Calculated properties

[r²SCAN+rVV10] a free-standing (010) film of 6 cation layers cut from monoclinic (P21/c) Hf0.5Zr0.5O2, Hf and Zr in alternate planes, with 2 HF taken up on each face per 27 Å² cell (remark: not checked against measurements): out-of-plane distance between metal-ion layers 1 and 2, numbered from each free surface and averaged over the two = 2.606 Å, out-of-plane distance between metal-ion layers 2 and 3, numbered from each free surface and averaged over the two = 2.609 Å, out-of-plane distance between metal-ion layers 3 and 4, numbered from each free surface and averaged over the two = 2.604 Å
[r²SCAN+rVV10] a free-standing (-101) film of 12 cation layers cut from monoclinic (P21/c) ZrO2, bare (remark: not checked against measurements): out-of-plane distance between metal-ion layers 1 and 2, numbered from each free surface and averaged over the two = 1.739 Å, out-of-plane distance between metal-ion layers 2 and 3, numbered from each free surface and averaged over the two = 1.863 Å, out-of-plane distance between metal-ion layers 3 and 4, numbered from each free surface and averaged over the two = 2.018 Å, out-of-plane distance between metal-ion layers 4 and 5, numbered from each free surface and averaged over the two = 1.947 Å, out-of-plane distance between metal-ion layers 5 and 6, numbered from each free surface and averaged over the two = 1.972 Å, out-of-plane distance between metal-ion layers 6 and 7, numbered from each free surface and averaged over the two = 1.984 Å
[r²SCAN+rVV10] substrate-free HfO₂ film 6 cation layers thick, cut parallel to the (001) plane of the non-polar Pbcn crystal, indexed with a = 4.9 Å, b = 5.7 Å, c = 5.2 Å, coverage of 1 H₂O per 28 Å² on each surface (remark: not checked against measurements): out-of-plane distance between metal-ion layers 1 and 2, numbered from each free surface and averaged over the two = 2.618 Å, out-of-plane distance between metal-ion layers 2 and 3, numbered from each free surface and averaged over the two = 2.606 Å, out-of-plane distance between metal-ion layers 3 and 4, numbered from each free surface and averaged over the two = 2.600 Å